Simulation summary

formula; case; method; remark; isotropic hyperfine coupling constant of ¹⁷⁷Hf [MHz]; ¹⁷⁷Hf anisotropic hyperfine parameter b (A∥ = a + 2b) [MHz]
baddeleyite-type HfO2; substitutional In on the Hf site next to substitutional Zr on the Hf site, charge 0, spin 1/2, about C1 symmetry, nucleus: Hf with 7 O at 2.05 to 2.24 Å, 2.11 Å from the atom with the most spin; PBEsol on HSE06 geometries; the isotropic part lacks core polarization; -12.2; -0.40